Calculated properties

Cu2Co3MnO8 in P213 / r2SCAN+U / volume 10 Å³/atom